Calculated properties

iridium nickel tin germanide Ir₇NiSn₂Ge₂ (space group Cm) by HSEsol (remark: doubtful: it includes the strain energy of another functional's geometry) => mixing enthalpy with respect to C2/m Ir₇NiGe₄ and C2/m Ir₇NiSn₄ 9.783 meV per atom
Ir7NiSnGe3 (space group Cm) by N12 (remark: doubtful: it includes the strain energy of another functional's geometry) => mixing enthalpy with respect to C2/m Ir₇NiGe₄ and C2/m Ir₇NiSn₄ 17.68 meV per atom